Computed values

r2SCAN+rVV10 predicts that CdGeO2 [P4/nmm, #129] has a volume of 14.3 Å³ per atom.
PET-MAD-S 1.6 (machine-learned potential) gives Pb3HgVP4 [P-43m, #215] (under 8 GPa) a volume of 24.2 Å³ per atom.
PET-OMat-S (machine-learned potential) gives TiTa3O8 [P2/m] a volume of 11.7 Å³ per atom.
MACE-MPA-0 (machine-learned potential) predicts that LaScAl2O6 [P4/nbm, #125] has a volume of 10.5 Å³ per atom.